Computed values

DFT (r2SCAN) run on HfFeRuSi in F-43m finished: per-atom electron population of the occupied Hf(5d) states = 3.1, Hf 5d-band center vs. VBM (occupied states) = -3.29 eV, per-atom electron population of the occupied Fe(3d) states = 7.0, Fe 3d-band center vs. VBM (occupied states) = -1.65 eV, per-atom electron population of the occupied Ru(4d) states = 7.5, Ru 4d-band center vs. VBM (occupied states) = -3.05 eV